Within PW6B95-D3(BJ) on a saddle from the learned potential OrbMol-v2, the gas-phase abstraction NbH3Cp2 + O → NbH2Cp2 + OH (remark: not checked against measurements; DFT didn't confirm this saddle) is found to have a transition-state electronic energy relative to the separated reactants (triplet path) of -9.4 kJ/mol.
Within PBE0-D3(BJ) on a saddle from the learned potential OrbMol-v2, the gas-phase ligand exchange RhCl(PF3)2 + SiH(CH3)3 → RhH(PF3)2 + SiCl(CH3)3 (remark: not checked against measurements; DFT didn't confirm this saddle) is found to have a transition-state electronic energy relative to the separated reactants (singlet path, step 1 of 2) of -105.5 kJ/mol.
Within r²SCAN-D4 on a saddle from the learned potential OrbMol-v2, the gas-phase oxygen transfer Co(CO)2(NO) + N2O → CoO(CO)2(NO) + N2 (remark: not checked against measurements; DFT didn't confirm this saddle; spin-contaminated; a far lower saddle may exist) is found to have a transition-state electronic energy relative to the separated reactants (singlet path, step 1 of 2) of 137.2 kJ/mol.
Within r²SCAN-D4 on a saddle from the learned potential OrbMol-v2, the gas-phase oxidative addition Ru(Me-amd)2(CO) + CH4 → RuH(Me-amd)2(CH3)(CO) (Me-amd: N,N'-dimethylacetamidinate) (remark: not checked against measurements; DFT didn't confirm this saddle) is found to have a transition-state electronic energy relative to the separated reactants (singlet path, step 1 of 2) of 22.7 kJ/mol.
Within ωB97M-V on a saddle from the learned potential OrbMol-v2, the gas-phase conversion of Co(CH2CHCH2)(CO)3 to CoI(CO)3 via protonolysis by HI with release of CH3CHCH2 (remark: not checked against measurements; DFT didn't confirm this saddle) is found to have a transition-state electronic energy relative to the separated reactants (triplet path) of 82.2 kJ/mol.
the gas-phase abstraction reaction of Br atoms with SiHCl3 to give SiCl3 and HBr was studied in PBE0-D3(BJ) on a saddle from the learned potential OrbMol-v2 (remark: not checked against measurements; DFT didn't confirm this saddle), where its transition-state electronic energy relative to the separated reactants (doublet path) equals -13.3 kJ/mol.
Within PBE0-D3(BJ) on a saddle from the learned potential OrbMol-v2, the gas-phase abstraction reaction of TaBr5 with GeH3 to give TaBr4 and GeH3Br (remark: not checked against measurements; DFT didn't confirm this saddle; strong spin-orbit coupling is left out) is found to have a transition-state electronic energy relative to the separated reactants (doublet path) of -61.5 kJ/mol.
the gas-phase ligand exchange TiCpCl3 + Zn(C2H5)2 → Ti(C2H5)CpCl2 + Zn(C2H5)Cl was studied in ωB97M-V on a saddle from the learned potential OrbMol-v2 (remark: not checked against measurements; DFT didn't confirm this saddle), where its transition-state electronic energy relative to the separated reactants (singlet path) equals 25.7 kJ/mol.